First-principles data

We ran r2SCAN+U on CuAuCrO5 (No. 67) and found that its maximum local moment m_max is 0.86 μ_B, its saturation magnetisation μ_0M_s is 0.00 T and its E(lowest non-FM order) − E(FM) is -7 meV per magnetic atom. When the Cu2CrVO4(100) surface (No. 10) is calculated with r2SCAN, the E_surf is 1.02 J m-2. We ran r2SCAN on Be2B2O5 (No. 4) and found that its mean atomic volume is 7.1 Å³ per atom. We ran r2SCAN+rVV10 on Al2ZrS5 (C2/m) and found that its mean atomic volume is 19.1 Å³ per atom. We ran r2SCAN on Sr3Y2Si3 (No. 42) and found that its ρ is 3.74 g/cm3, its decomposition energy (negative if stable) is 113 meV per atom, its cohesive energy is 3.97 eV per atom and its electronic DOS g(EF) is 0.09 per eV per atom. We ran r2SCAN, harmonic on VPO5 (vanadyl phosphate) (No. 11) and found that its lowest zone-center optical phonon frequency from r2SCAN (imaginary modes shown as negative) is 39 1/cm, its max. phonon frequency at q = 0 (r2SCAN, without NAC) is 1196 1/cm, its lowest phonon frequency at cell-doubling wave vectors from r2SCAN (negative values denote imaginary modes) is -24 1/cm, its r2SCAN most negative phonon frequency (0 if no imaginary modes) is -24 1/cm and its maximum phonon wavenumber at the r2SCAN level is 1222 1/cm. When Na3TbHfO5 (No. 2) is calculated with r2SCAN (remark: 4f moments left out), the magnetic moment is 0.00 μB/atom. As measured, CoSe (P63/mmc) has a formation enthalpy of -14.6 kcal/mol (298 K). We ran r2SCAN on tetragonal CoSe (P4/nmm) and found that its formation energy from the elements is -0.21 eV per atom. When Cu4GeO6 (No. 21) is calculated with r2SCAN+U, the magnetic moment is 0.00 μB/atom. We ran r2SCAN on MnN (manganese mononitride) (No. 225) (treated as non-magnetic) and found that its mean atomic volume is 7.9 Å³ per atom. When Ga2N (No. 156) is calculated with r2SCAN, the ρ is 6.07 g/cm3, the decomposition energy (negative if stable) is 62 meV per atom, the cohesive energy is 3.86 eV per atom and the electronic DOS g(EF) is 0.12 per eV per atom. We ran r2SCAN+U on FeF4 (I41/amd) and found that its modulus of elasticity in shear is 39 GPa and its Young's modulus is 97 GPa.